Simulation summary

Within PBEsol, from the optical spectrum, Cs2Rb4O (#142) (wavelength: 633, thickness: 10) is found to have a conduction-electron plasma energy of 2.12 eV.
Within r2SCAN, from the optical spectrum, W6O15N (#8) is found to have a conduction-electron plasma energy of 3.58 eV.
LiSc2HfO2N2 (#47) was studied in r2SCAN, from the optical spectrum, where its conduction-electron plasma energy equals 4.76 eV.
Sc2SnSe6 (#162) was studied in r2SCAN+rVV10, from the optical spectrum, where its conduction-electron plasma energy equals 2.31 eV.